Computed values

Within DFT-HSE06, Rb2KFeOF5 (I4mm) is found to have a computed band gap of 3.61 eV. monoclinic KBiCuBr6 (C2) was studied in DFT-HSE06, where its computed band gap equals 1.89 eV.